Calculations on monoclinic UTl2Cl6 (No. 12) with HSE yield a sizes of the largest moments within atomic spheres (U) of 1.86 μB.